{"compound": "trigonal TlPbNpCl₆", "space_group": "P-31c", "method": "r2SCAN+rVV10", "magnetisation [T]": 0.15}
{"compound": "tetragonal CuPtTaO₆", "space_group": "P4₂nm", "method": "r2SCAN+U", "magnetisation [T]": 0.24, "spin polarisation at Fermi level [%]": -90}
{"compound": "CrSnO2", "space_group": "R-3m", "method": "r2SCAN+U", "magnetisation [T]": 0.66, "spin polarisation at Fermi level [%]": 2}
{"compound": "Ni3Rh4", "space_group": "Cm", "method": "DFT (r2SCAN)", "magnetisation [T]": 0.59, "spin polarisation at Fermi level [%]": -15}
{"compound": "tetragonal TiNi₆Cu", "space_group": "P4/mmm", "method": "DFT (r2SCAN)", "magnetisation [T]": 0.25, "spin polarisation at Fermi level [%]": -61}
{"compound": "monoclinic K₂Pu₃Cl₈", "space_group": "C2/m", "method": "r2SCAN+rVV10", "magnetisation [T]": 0.53}
{"compound": "monoclinic PuVCl₆", "space_group": "C2/m", "method": "r2SCAN+U+rVV10", "magnetisation [T]": 0.39, "spin polarisation at Fermi level [%]": 100}
{"compound": "triclinic C₁₀H₁₀FeN₄O₁₀", "space_group": "P-1", "method": "r2SCAN+rVV10", "magnetisation [T]": 0.14}
{"compound": "tetragonal Ca₅MgGa₂", "space_group": "I4/mcm", "method": "DFT (r2SCAN)", "magnetisation [T]": 0.013, "spin polarisation at Fermi level [%]": 4}
{"compound": "orthorhombic BaSr₂", "space_group": "Cmcm", "method": "DFT (r2SCAN)", "magnetisation [T]": 0.006, "spin polarisation at Fermi level [%]": -3}
{"compound": "rhombohedral Cs₄YNp₃S₈", "space_group": "R-3m", "method": "r2SCAN+rVV10", "magnetisation [T]": 0.29}
{"compound": "tetragonal FeCo₂Ir", "space_group": "P4/mmm", "method": "DFT (r2SCAN)", "magnetisation [T]": 1.83, "spin polarisation at Fermi level [%]": -31}